First-principles data

Crystal	Space group	Case	experiment	Method	Remark	Conduction band minimum below the vacuum level [eV]
GaAlN2	-	(11-20) film, about 8 Å thick, with B for the outermost Ga	-	PBEsol	-	3.1
Ga2SeS	P63mc	sheet, 3 layers	-	PBE+D3	doubtful	3.4
karrooite (MgTi2O5)	Cmcm	(001) face, 14.8 Å thick	-	LDA	-	4.1
Sb2 Se2 Te1	R3m	two-dimensional (2D) nanosheet, 1-layer slab	-	optB88-vdW	doubtful	4.8
Hf3 S5 Se3 Zr1	Pm	two-dimensional (2D) nanosheet, 1-layer slab	-	rev-vdW-DF2	-	5.4
α-AlF3	-	(10-10) face, 5.7 Å thick	-	PBEsol	-	3.9
Al5 Ga1 N6	-	(10-10)-oriented slab, ~9 Å slab cut parallel to the {11-20} planes of the hexagonal parent structure	-	r2SCAN	-	2.6
alpha-Ga2O3	-	(0001) face, 9.1 Å thick	Ga2O3 (C2/m): electron affinity 4 eV	HSE06@PBE	-	3.9